DFT results

* Sc at the bcc Mo Σ13 (510)[001] symmetric tilt boundary, most stable site, one solute atom per 0.76 nm²: r2SCAN minimum Sc-Mo distance from the solute 3.00 Å, q_Bader of the Sc solute 1.50 e, Voronoi cell volume of the Sc solute 20.1 Å^3